Calculated properties

crystal, symmetry, case, functional, remark, "near-Fermi-level density of states (DOS, window half-width ≈ 0.2 eV) [states/eV per atom]"
Mn3C, Cmcm, at 6 GPa, DFT (PBE), doubtful, 1.081
NiCuAl4, "Cmmm, no. 65", fixed PtCuAl4 cell, DFT (PBEsol), -, 0.357